Calculated properties

crystal; symmetry; system; functional; remark; result
monoclinic ZrO2; P21/c; As on O's site, on the O site with 3 Zr neighbours at a mean 2.09 Å, net spin 1 μB at charge +6 and 0 μB at charge +5, in a metastable form at charge +5; HISS; "it has rearranged away from the named sites; one charge is never the lowest (negative U); an unsure charge correction; such barriers missed their lab check, and real ones can be far lower"; "classical barrier to electron trapping by the defect in charge state +6, from configuration-coordinate curves 1.80 eV; Eb (Marcus), electron capture, q = +6 1.40 eV"
hexagonal GaN; -; (H_i + F_i) complex, total magnetization (μB): 0 for q = +2, 1 for q = +1; r²SCAN; "the same atoms are lower as another defect; it has rearranged away from the named sites; one vibration describes it poorly; such barriers missed their lab check, and real ones can be far lower"; height of the crossing point above the initial-state minimum in the configuration coordinate diagram, hole capture at q = +1 0.88 eV